Simulation summary

compound, space group, system, method, remark, result
ScPb2TaO6, "P4/mmm, #123", -, DFT (PBE), doubtful, hole mass (harmonic mean over directions) 0.513 m_e
BaTi2O5, "C2, #5", "(100)-plane biaxial strain: -3.6%, cell clamped out of plane", DFT (PBEsol), -, "hole mass (harmonic mean over directions) 2.124 m_e; energy relative to the unstrained cell 35.79 meV/atom; mean in-plane stress, positive in tension -13.93 GPa"
InGa2Al2N5, R3m, -1.6% biaxial strain in the (11-20) plane, DFT (PBEsol), -, "hole mass (harmonic mean over directions) 0.647 m_e; energy relative to the unstrained cell 7.466 meV/atom; mean in-plane stress, positive in tension -6.257 GPa"
Sn3SiO8, C2/m, -, DFT (PBEsol), -, hole mass (harmonic mean over directions) 1.480 m_e